We ran r²SCAN+rVV10 on a vacancy of Al paired with O in place of N at the 180° domain wall on (21-30) in wurtzite AlN (an IDB* with a kink every 2½ cells, whose step moves those kinks, charge -2, defect at (0.333, 0.667, 0) and (-0.333, 0.333, 0) of the non-polar parent's cell, one defect per 82 Å² of wall) (remark: not checked against measurements) and found that its total barrier to moving the same area of domain wall with no defect present is 1.025 eV.

When MoF6 adsorbed on bare Co(0001) (coverage 1.19 per nm², reacted: split into MoF5 (on Co) and F (on Co), 1 Mo-F bond opened) is calculated with r²SCAN+rVV10 (remark: this method missed its lab check; other products may be lower), the reactive adsorption energy relative to the gas-phase molecule (negative = exothermic) is -1.86 eV.

We ran ωB97X-D3(BJ) on the gas-phase oxidative addition Rh(acac)(CO) + CH4 → RhH(acac)(CH3)(CO) (acac: acetylacetonate) and found that its Hirshfeld stockholder charge of the first reactant's rhodium atom is 0.26 e, its length of the reacting C–H bond in the second reactant is 1.10 Å, its Mayer bond order in reactant 2 of the C–H bond involved in the reaction is 1.00 and its Hirshfeld (stockholder) charge of carbon in the second reactant is -0.17 e.

We ran r²SCAN on Zn diffusion by exchange with a vacancy in cubic TiN (titanium mononitride) (Fm$\bar{3}$m) (occupying the N lattice site, associated with a missing N atom) (remark: not checked against measurements) and found that its vacancy–solute binding energy, positive for attraction is 0.03 eV.

We ran B2GP-PLYP-D3(BJ)//ωB97X-D3(BJ) on the gas-phase dissociation VCl3(NMe2) → VCl2(NMe2) + Cl (remark: not checked against measurements; spin-contaminated) and found that its D_0 is 2.89 eV.

When orthorhombic Pca2_1 HfO$_{2}$ with Gd and Ti on 6.25% and 3.12% of the cation sites and compensating V_O on 1.56% of the O sites (zero stress, single Hf$_{29}$Gd$_{2}$TiO$_{63}$ SQS, single domain, axis 1 ∥ long axis, axis 3 ∥ P (fluorite reference)) is calculated with PBEsol (remark: not checked against measurements), the piezoelectric tensor element e33 is -1.15 C/m2, the piezoelectric tensor element e31 is -1.47 C/m2, the piezoelectric tensor element e32 is -1.28 C/m2, the piezoelectric tensor element e15 is -0.16 C/m2 and the piezoelectric tensor element e24 is 0.73 C/m2.

We ran transition-state theory on ωB97M-V//PBE0-D3(BJ) on the gas-phase reaction TiCp2Cl2 + HF → TiCpFCl2 + CpH (remark: not checked against measurements; the barrier from the reactants' complex may be much higher) and found that its decadic logarithm of the rate per molecule (s⁻¹) at T = 200 °C with 100 Pa of the co-reactant is -12.0, its decadic logarithm of the rate per molecule (s⁻¹) at T = 300 °C with 100 Pa of the co-reactant is -9.4 and its decadic logarithm of the rate per molecule (s⁻¹) at T = 400 °C with 100 Pa of the co-reactant is -7.6.

When AsH3 adsorbed on H-passivated Si(100)-2×1 with each dimer atom bonded to one H (supercell area of 1.18 nm²) is calculated with transition-state theory on optB88-vdW//r²SCAN+rVV10 (remark: not checked against measurements), the log10 of the rate coefficient for molecular desorption in s⁻¹ at 150 °C is 12.7 and the log10 of the rate coefficient for molecular desorption in s⁻¹ at 250 °C is 13.0.

When CNH(ads) on RuAl(100) with Al termination is calculated with optB88-vdW//rev-vdW-DF2 (remark: the same calculation in rev-vdW-DF2 missed its lab check), the formation energy E$_{f}$ with respect to gaseous CH$_{4}$, NH$_{3}$ and H$_{2}$ is 1.92 eV.

We ran r²SCAN+rVV10 on a 4-layer stack of MoSe2 in AbA BaB AbA BaB stacking (sites lettered from the bottom, anions in capitals) and found that its interlayer gap d between layers 1 and 2 from the bottom, measured between facing atomic planes is 3.255 Å, its interlayer gap d between layers 2 and 3 from the bottom, measured between facing atomic planes is 3.249 Å and its interlayer gap d between layers 3 and 4 from the bottom, measured between facing atomic planes is 3.255 Å.

We ran LC-ωPBE-D3(BJ)/SMD//B3LYP-D4 on hydrolysis of the Ge–Si bond in the SiGe cluster model Ge(SiH$_{3}$)(OH)$_{2}$-SiH$_{3}$ by H2O in aqueous solution (3 additional explicit water molecules, pure water, associative mechanism) (remark: this method missed its lab check; the change with temperature is unreliable; ωB97M-V's barriers for Ge and SiGe are far above those from measured etch rates) and found that its log₁₀(k$_{TST}$/s⁻¹) per bond (pure H₂O, 80 °C) is -13.8 and its log₁₀(k$_{TST}$/s⁻¹) per bond (pure H₂O, 160 °C) is -10.5.

When an O atom (bonded to 1 In and 3 Ga; to 3 Ga without the defect; 3.69 Å from the defect) at interstitial H (charge -1; as H on metal; nearest metals Ga at 1.6 Å, In at 1.9 Å, Ga at 2.7 Å, Zn at 3.1 Å and Ga at 3.2 Å) in amorphous In-Ga-Zn oxide (In:Ga:Zn = 2:2:1) is calculated with HSE06 on r²SCAN geometries (remark: such values missed their lab check; a learned potential made the glass; usually not the lowest form at this charge), the ¹⁷O quadrupole coupling constant (C_Q) is 2.24 MHz.